compound & theory & remark & result \\
\hline
P63/mcm Zr5Al3C(10-10) on Cmc21 SrBi2Ta2O9(100), fit 2 & r2SCAN+rVV10 with HSE06 band edges & this method failed a lab check: a barrier's change between two metals on one substrate & electron injection barrier 0.958 eV; hole injection barrier 2.78 eV \\
tetragonal CoSn2 (101)/fcc Cu (111) interface, lattice match 3 & r2SCAN+rVV10 & - & ideal work of separation 2.19 J m⁻²; shortest film–substrate distance 2.45 angstrom; ΔΦ (CoSn2 relative to Cu) -0.616 eV \\
P42/mnm TaO2(100) on R-3c Ga2O3(0001) & r2SCAN+rVV10 & this method failed a lab check: work of separation & ideal work of separation 0.702 J m⁻² \\
2D heterostructure CaI2/GaGeTe & HSE06 with r2SCAN's spin-orbit shift & - & calculated band gap Eg of GaGeTe 1.58 eV; calculated band gap Eg of CaI2 4.65 eV \\
cubic KCl (100)/tetragonal K2UO4 (001) junction & r2SCAN+rVV10 with HSE06 band edges & - & valence band offset of KCl with respect to K2UO4 -1.41 eV; conduction band offset of KCl with respect to K2UO4 1.90 eV \\
I-42d CuPN2(100) on P63/m Si3N4(10-10) & r2SCAN+rVV10 with HSE06 band edges & - & valence band offset of CuPN2 with respect to Si3N4 1.25 eV; conduction band offset of CuPN2 with respect to Si3N4 -1.25 eV \\
face-centered cubic Pd (111)/trigonal HfS2 (0001) Schottky contact & r2SCAN+rVV10 with HSE06 band edges & this method failed a lab check: a barrier's change between two metals on one substrate & electron injection barrier 0.424 eV; hole injection barrier 1.42 eV \\
B2 SmRh (111)/hexagonal WSe2 (0001) interface & r2SCAN+rVV10 & this method failed a lab check: work of separation & ideal work of separation 1.05 J m⁻² \\